DFT results

Formula & Space group & Case & Theory & Work function [eV] \\
\hline
Al13 Cu3 Mo6 Zn2(312) surface & Pmmm & - & r2SCAN & 4.50 \\
KNb12C8Se8 & P63/mmc & (0001) surface & r2SCAN & 2.32 \\
sudburyite (PdSb) & - & (20-21)-oriented surface & r²SCAN+rVV10 & 4.68 \\
As3 Co1 Mn3(012) surface & Pnma & - & r2SCAN & 4.28 \\